Task: estimate the RPBE+D3 result for a neutral Se vacancy in Cd4Se3S (space group Pm-3m) (32-atom cell, from the pure elements) (remark: doubtful: it includes the strain energy of another functional's geometry).
Answer: ΔEf 1.93 eV

Task: estimate the r²SCAN result for neutral Nb on the Ta site in ordered Ta0.4Nb0.6N (space group P-6m2, hexagonal) (relative to the pure elements, supercell of 40 atoms).
Answer: ΔEf 0.00 eV

Task: estimate the r²SCAN result for a neutral Ta vacancy defect in HfTa2NbC4 (space group C2/m, monoclinic) (relative to the pure elements, supercell of 32 atoms).
Answer: ΔEf 4.86 eV

Task: estimate the PET-OMat-S (machine-learned potential) result for a neutral P vacancy in In2GaPAs2 (space group P3m1) (24-atom cell, from the pure elements).
Answer: ΔEf 2.25 eV

Task: estimate the PBE result for neutral interstitial Zr in ordered Hf0.25Zr0.25Ti0.5O2 (space group Pmm2, orthorhombic) (relative to the pure elements, supercell of 24 atoms).
Answer: ΔEf 1.70 eV

Task: estimate the PBE result for a neutral Ba vacancy defect in Ba3C (space group P-31m, trigonal) (24-site supercell, μ_Ba at the Ba-rich limit).
Answer: ΔEf 1.31 eV

Q: What does PET-OMat-S (machine-learned potential) give for neutral Nb on the Bi site in Nb6BiSb (space group Pm-3, cubic) (relative to the pure elements, supercell of 32 atoms)?
A: The ΔEf is -0.08 eV.

Task: estimate the PBEsol result for a neutral Si vacancy defect (site 2 of 2) in ordered Ge0.5Si2.5N4 (space group I-4, tetragonal) (relative to the pure elements, supercell of 28 atoms).
Answer: ΔEf 10.48 eV

Q: What does PBEsol give for a neutral P vacancy in Ga4As3P (space group P-43m) (32-atom cell, from the pure elements)?
A: The ΔEf is 3.49 eV.

Q: What does PBEsol+D3(BJ) give for neutral S on the Cu site in CuGaS2 (copper gallium sulfide) (space group P4/mmm, tetragonal) (relative to the pure elements, supercell of 32 atoms) (remark: doubtful: it includes the strain energy of another functional's geometry)?
A: The ΔEf is 0.82 eV.

Task: estimate the LDA result for a neutral Sn interstitial in Cs2SnBrI5 (space group I4mm) (36-atom cell, from the pure elements) (remark: doubtful: it includes the strain energy of another functional's geometry).
Answer: ΔEf -0.77 eV

Q: What does PBE give for a neutral Al vacancy defect (next to 8 Al and 4 Ni) in NiAl3 (nickel trialuminide) (space group Cmmm, orthorhombic) (48-site supercell, μ_Ni at the Ni-rich limit) (remark: doubtful: it includes the strain energy of another functional's geometry)?
A: The ΔEf is 0.55 eV.

Q: What does optB88-vdW give for a neutral H interstitial in wurtzite MgO (space group P63mc) (48-atom cell, O-rich) (remark: doubtful: it includes the strain energy of another functional's geometry)?
A: The ΔEf is 3.01 eV.

Task: estimate the PBE+D3(BJ) result for a neutral Ga interstitial in Al5GaNP2As3 (space group Cm) (36-atom cell, from the pure elements) (remark: doubtful: it includes the strain energy of another functional's geometry).
Answer: ΔEf 1.23 eV

Q: What does r2SCAN+D3(BJ)-ATM give for a neutral Se vacancy defect (site 1 of 3) in ordered Hf0.75Zr0.25S1.25Se0.75 (space group Cm, monoclinic) (relative to the pure elements, supercell of 24 atoms) (remark: doubtful: it includes the strain energy of another functional's geometry)?
A: The ΔEf is 3.94 eV.

Q: What does MACE-MPA-0 (machine-learned potential) give for a neutral O vacancy (site 2 of 2) in Li2TaNbO6 (space group R3) (40-atom cell, from the pure elements)?
A: The ΔEf is 5.07 eV.

Task: estimate the PBEsol result for a neutral Cd vacancy defect in CdZn2O3 (space group Cmc2_1, orthorhombic) (relative to the pure elements, supercell of 24 atoms).
Answer: ΔEf 4.52 eV

Task: estimate the SevenNet-0+D3(BJ) (machine-learned potential) result for a neutral O vacancy (next to 6 Mg) in Mg5ZnO6 (space group C2/m) (36-atom cell, from the pure elements).
Answer: ΔEf 7.73 eV

Task: estimate the revTPSS result for a neutral H interstitial in ZrWAl6 (space group C2/m) (under +1% of biaxial strain in the (001) plane ({101} on the underlying tetragonal axes), 24-atom cell, from the pure elements) (remark: doubtful: it includes the strain energy of another functional's geometry).
Answer: ΔEf 0.50 eV

Task: estimate the PBE+D3 result for a neutral Ba vacancy defect in a sheet of BaSnF4 (barium tetrafluorostannate) (relative to the pure elements, supercell of 24 atoms).
Answer: ΔEf 10.68 eV

Task: estimate the PET-OMat-S (machine-learned potential) result for neutral Si on the Ge site (site 3 of 5) in ordered Si0.5Ge0.5 (space group Cm, monoclinic) (30-site supercell, μ_Ge at the Ge-rich limit).
Answer: ΔEf -0.05 eV

Q: What does PBEsol give for a neutral Se vacancy (site 2 of 3) in a sheet of GaSe (36-atom cell, Ga-rich)?
A: The ΔEf is 1.53 eV.

Task: estimate the r²SCAN result for a neutral Si vacancy defect in LuScSi2O7 (space group C2, monoclinic) (relative to the pure elements, supercell of 33 atoms).
Answer: ΔEf 15.69 eV

Q: What does r²SCAN give for a neutral O vacancy (site 4 of 5) in K3TaNb2O9 (space group Amm2) (30-atom cell, from the pure elements)?
A: The ΔEf is 5.98 eV.

Q: What does r²SCAN give for a neutral S vacancy (site 1 of 4) in NbSSe (space group P3m1) (36-atom cell, from the pure elements) (remark: doubtful: it includes the strain energy of another functional's geometry)?
A: The ΔEf is 2.58 eV.

Q: What does MACE-MPA-0 (machine-learned potential) give for a neutral B vacancy defect in AlB2-type yttrium diboride (24-site supercell, μ_Y at the Y-rich limit)?
A: The ΔEf is 1.46 eV.

Q: What does MACE-MPA-0 (machine-learned potential) give for a neutral Ge vacancy defect in GeSi2O6 (space group C2, monoclinic) (relative to the pure elements, supercell of 36 atoms)?
A: The ΔEf is 12.41 eV.

Q: What does PBEsol give for a neutral Y vacancy defect in YSc4N5 (space group I4/mmm, tetragonal) (relative to the pure elements, supercell of 50 atoms)?
A: The ΔEf is 8.73 eV.

Task: estimate the optB88-vdW result for a neutral Sb vacancy defect (next to 1 Al and 3 In) in ordered In0.5Al0.5Sb (space group P3m1, trigonal) (relative to the pure elements, supercell of 36 atoms) (remark: doubtful: it includes the strain energy of another functional's geometry).
Answer: ΔEf 1.41 eV

Q: What does PBE give for a neutral Cd vacancy defect in Be3CdS2Te2 (space group R3m, rhombohedral) (relative to the pure elements, supercell of 32 atoms) (remark: doubtful)?
A: The ΔEf is 2.20 eV.

Q: What does PBEsol give for a neutral Hf vacancy defect in HfZr2CN2 (space group P3m1, trigonal) (relative to the pure elements, supercell of 24 atoms) (remark: doubtful: it includes the strain energy of another functional's geometry)?
A: The ΔEf is 5.93 eV.

Task: estimate the SevenNet-l3i5 (machine-learned potential) result for a neutral Cd vacancy in ScCdInO4 (space group R3m) (28-atom cell, from the pure elements).
Answer: ΔEf 4.25 eV